DFT results

Crystal & Case & Functional & Remark & Result \\
\hline
the gas-phase dissociative ionization e⁻ + GeClBr → GeCl + Br⁺ + 2 e⁻ & - & B2GP-PLYP-D3(BJ)//ωB97X-D3(BJ) & not checked against measurements & minimum energy thermochemically required for the reaction at 0 K 15.14 eV \\
Ni(PF$_3$)$_3$(ads) on (Ni,Si)-terminated NiSi(111) (Si precoverage = 13.0 atoms/nm²) & surface cell area 1.54 nm² & optB88-vdW//rev-vdW-DF2 & the same calculation in rev-vdW-DF2 missed its lab check on clean surfaces; the search may have missed a lower arrangement of the layer & ΔE$_{form}$ (ref. Ni(s), HF(g), PH$_3$(g), H$_2$(g)) -7.35 eV; ΔΔE_ads vs. clean surface (positive = weaker binding) 0.14 eV \\
gaseous TaO(OH)2⁻ & singlet, anion of: dihydroxooxotantalum & ωB97X-D3(BJ) & - & Hirshfeld charge of the tantalum atom 0.09 e; partial charge (Hirshfeld) of the lone O on central Ta -0.53 e; Hirshfeld charge on each OH ligand -0.28 e \\
perovskite SrSnO3 & (001) film at 0% biaxial strain, space group Pnma, pseudocubic axes a ≤ b & DFT-LDA & the same calculation in r2SCAN+rVV10 missed its lab check; r2SCAN+rVV10 missed a lab check of how strain shifts anatase's soft mode & soft-mode frequency ω$_s$ in the a direction 158 cm⁻¹; frequency of the b-polarised soft phonon 147 cm⁻¹; ω$_{soft}$ (E ∥ c) 158 cm⁻¹; fraction of the a-axis ionic permittivity due to the soft mode 0.11; soft-mode fraction of the ionic dielectric tensor component ε$_{ion}$,bb 0.30; relative contribution of the soft mode to the lattice dielectric constant along c 0.10 \\